DFT results

compound; space group; case; method; remark; result
Si(100)-(2×1), with one H on each dimer atom; -; "C atom (in C8H18N2Ni; bonded to 2 N and C) of the adsorbed product of the step Si-H* + Ni(iPr-amd)2 → Si-Ni(iPr-amd)* + HiPr-amd (iPr-amd = N,N'-diisopropylacetamidinato), coverage 0.85 per nm²"; r²SCAN on r²SCAN+rVV10 geometries; "the product may have lower forms; less sure, as electrons probably drifted into a level that the hole pulls down"; "Bader charge of C (with the core hole, counting its charge) -0.22 e; adsorbate's gain of Bader electrons with the core hole (which overstates the charge transfer) 0.38"
zinc-blende GaAs; F-43m; Te on As's site next to a vacancy of Ga, net spin 1 μB at charge -1 and 0 μB at charge -2; HISS; -; "mass-weighted displacement ΔQ between the charge states (-1/-2) 3.88 amu^½ Å; largest displacement of an atom between the charge states (-1/-2) 0.31 Å"
cubic Sc2O3; Ia-3, #206; manganese interstitial defect (Mn_i), most stable configuration on the diffusion path; PBEsol; "a rival form or path lies close; the supercell may bias an open shell's anisotropy; not checked against measurements"; "lowest principal value of the elastic dipole (positive if it expands the crystal) (charge +3, Fermi level at the valence band top) 6.6 eV; middle principal value of the elastic dipole (positive if it expands the crystal) (charge +3, Fermi level at the valence band top) 10.7 eV; highest principal value of the elastic dipole (positive if it expands the crystal) (charge +3, Fermi level at the valence band top) 15.6 eV"
3C-SiC(001)-2×1 with the rest of the surface covered by H; -; reaction SiH2Cl2(g) → SiHCl2* + H* (dissociative adsorption) at the two atoms of one dimer (bare Si and bare Si), 1.52 nm² surface cell; RPBE//r²SCAN+rVV10; "r2SCAN+rVV10 missed its lab check on barriers; a barrierless path may exist"; "activation barrier (from the adsorbed state) 0.24 eV; transition-state energy (relative to the separated reactants) 0.45 eV; reverse barrier 2.52 eV; overall barrier (largest rise from any state to a later one) 0.45 eV"
baddeleyite-type HfO2; -; carbon–tin complex (C_O–Sn_Hf), O sublattice position coordinated by 3 Hf atoms, mean separation 2.08 Å, total spin magnetization 2 μB (charge state 0), 1 μB (charge state -1), metastable state of the -1 defect; HISS + one-dimensional multiphonon theory with HSE06 coupling; "one charge is never the lowest (negative U); the spin is unsure; such values missed their lab check badly, and real capture can be far faster"; direct multiphonon capture cross-section at 300 K (electron capture at charge 0) 3.5e-22 cm²
uncoated hexagonal La2O3 (0001); -; ordered monolayer of the phosphonic acid C6H7O3P (R-PO(OH)2 → RPO3H* + H*, R = phenyl, H* on a surface anion), 4.99 molecules/nm², 2 per cell; optB88-vdW on rev-vdW-DF2 geometries; "this kind of calculation missed its lab check; such changes were mostly too negative; protons moved, so the layer isn't quite the equation's product; includes a rearrangement of the surface"; change in work function on coating (the step in the vacuum level, with no band bending) -0.39 eV
initially bare MgO(100), then modified (O replaced by 2 Cl: 5.7 per nm²); -; recoil ejection of Mg from the surface, kick along the outward normal to the Mg atom, which has 6 Mg-Cl bonds to the surface and lies 1.42 Å below the highest atom, 1.41 nm² cell at 0 K; HSE06 on r²SCAN geometries; not checked against measurements; frozen-atom removal energy (to take neutral Mg far away with every atom frozen) 9.90 eV
amorphous ternary oxide containing gallium and zinc in a mole ratio of 1 to 5; -; "Zn atom (with a share of the trapped electrons; neighbours O at 1.99, 2.01 and 2.09 Å; nearest metal Ga at 2.40 Å; 1.73 Å from the defect) at an O vacancy (charge 0; the missing O was bonded to 1 Ga and 3 Zn; nearest metals Ga at 1.4 Å, Zn at 1.7 Å, Zn at 2.0 Å, Zn at 2.3 Å and Zn at 3.4 Å)"; r2SCAN; a learned potential made the glass; gain of s electrons in the atom's sphere (relative to the same atom without the defect) 0.09
pyridine adsorbed on Cu(100), with half a layer of Cl in fourfold hollows (c(2×2)); -; undissociated, 0.99 molecules/nm²; r²SCAN+rVV10; -; "deformation energy of the surface 0.01 eV; deformation energy of the adsorbate 0.00 eV; interaction energy of the deformed adsorbate and surface -0.36 eV; nonlocal dispersion term of the adsorption energy -0.27 eV"
initially bare GaN(10-10), after replacing 2 N by 3 O at 3.0 places per nm²; -; 0.99 nm² surface cell; r²SCAN+rVV10; -; number of broken back bonds in the cell 0
Ru(0001), with a quarter layer of O in hcp hollows (2×2); -; gain peak (mostly the umbrella of CH3 bonded to Ru) in the infrared difference spectrum (after less before, reacting groups only, field normal to the surface, 20 cm-1 line width) of the step InMe3 → InMe2* + Me*, 1.0 nm² cell; r²SCAN+rVV10; "such values missed their lab check in r2SCAN+rVV10; the product may have lower forms"; harmonic wavenumber 1086 cm-1
α-cristobalite SiO2(101) with 4.9 single silanols per nm²; -; "reaction Ge-O-H* + SiH(NMe2)3 → Ge-O-SiH(NMe2)2* + HNMe2 (next cycle's ligand exchange; following O-H* + GeCl4 → O-GeCl3* + HCl and then O-GeCl3* + H2O → O-GeCl2(OH)* + HCl and then O-GeCl2(OH)* + H2O → O-GeCl(OH)2* + HCl and then O-GeCl(OH)2* + H2O → O-Ge(OH)3* + HCl; the grafted Ge is bonded to one O of the surface), 1.63 nm² cell"; r²SCAN+rVV10; "this method missed its lab check on barriers; a higher saddle may lie on the way; a lower path may exist"; "activation barrier (from the adsorbed state) 0.66 eV; transition-state energy (relative to the separated reactants) -0.57 eV; reverse barrier (from the adsorbed products) 1.04 eV; overall barrier (largest rise from any state to a later one, desorption included) 0.66 eV"
AlN(10-10) with OH and H coadsorbed one per site on all first-layer Al and N atoms respectively; -; "band of the antisymmetric Mo-O stretch of O bonded to Mo (mixed with the bend of NH bonded to three Al; one mode per cell) at the reacting site after the step O-H* + MoO2Cl2 → O-MoO2Cl* + HCl, cell area 0.9 nm²"; PBEsol; "not checked against measurements; the product may have lower forms; rough, from few k-points"; infrared intensity (per cell, summed over both in-plane directions) 260 km/mol
amorphous In-Ga-Zn oxide (In:Ga:Zn = 3:2:1); -; "O atom (bonded to 1 In, 2 Ga and 1 Zn; 3.04 Å from the defect) at an O vacancy with one H 2.8 Å away (charge -1; as H on metal; the missing O was bonded to 4 In; the metals nearest to the vacant site are In at 1.7 Å, In at 2.0 Å, In at 2.2 Å, In at 2.4 Å and Ga at 3.4 Å)"; r2SCAN; "not checked against measurements; a learned potential made the glass; it may ionize in a larger cell; metals trap two of the electrons, and in HSE06 such forms are almost never as stable as charge +1; without the cell's charged background, about 0.2 eV higher per unit of positive charge; with the core hole its sign may differ"; "initial-state O 1s binding-energy shift (relative to its element's mean in the defect-free film) 0.57 eV; initial-state O 1s binding-energy shift (relative to the same atom without the defect) -0.06 eV"
Ru-Ti compound RuTi; Pm-3m, #221; vacancy-mediated migration of zinc, substituting for Ru, as a complex with a vacant Ru site; r2SCAN; "this method missed its lab check; an upper bound"; activation energy of diffusion at a fixed vacancy concentration 4.17 eV
tetragonal (P42/nmc) phase of HfO2 with cation-site Gd on 12.5% of cation sites and anion-site F on 6.25% of anion sites; -; zero pressure, one Hf28Gd4O60F4 SQS; r²SCAN+rVV10; the tetragonal cell is distorted, and is tetragonal only on average; "mean Bader charge of Gd 2.23 e; mean Bader charge of Hf 2.74 e; mean Bader charge of O -1.37 e; mean Bader charge of F -0.82 e"